According to HISS, the (100) surface plane of InSn3 (No. 139) (9.3 Å thick film) has a theoretical band gap of 0.00 eV.